Simulation summary

Ba2Pb(BO3)2 (C2/m) was studied in AFQMC on cohesion (against r2SCAN), where its auxiliary-field quantum Monte Carlo correction to the cohesive energy equals -0.02 eV/atom.
Within AFQMC on cohesion (against r2SCAN), cubic TlF (Fm-3m) is found to have an auxiliary-field quantum Monte Carlo correction to the cohesive energy of 0.13 eV/atom.
Within AFQMC on cohesion (against r2SCAN), KCuH2 (C2/c) is found to have an auxiliary-field quantum Monte Carlo correction to the cohesive energy of -0.09 eV/atom.
Within AFQMC on cohesion (against r2SCAN+rVV10), Ba2BeP2 (Ibam) is found to have an auxiliary-field quantum Monte Carlo correction to the cohesive energy of -0.27 eV/atom.
cubic BeAl<sub>2</sub>O<sub>4</sub> (Fd-3m) was studied in AFQMC on cohesion (against r2SCAN), where its auxiliary-field quantum Monte Carlo correction to the cohesive energy equals -0.01 eV/atom.
Within AFQMC on cohesion (against r2SCAN), tetragonal LiB<sub>2</sub>O<sub>2</sub>N (I-4m2) is found to have an auxiliary-field quantum Monte Carlo correction to the cohesive energy of -0.03 eV/atom.
orthorhombic RbAgH<sub>2</sub> (Immm) was studied in AFQMC on cohesion (against r2SCAN), where its auxiliary-field quantum Monte Carlo correction to the cohesive energy equals -0.04 eV/atom.
RbK2As (Fm-3m) was studied in AFQMC on cohesion (against r2SCAN), where its auxiliary-field quantum Monte Carlo correction to the cohesive energy equals 0.00 eV/atom.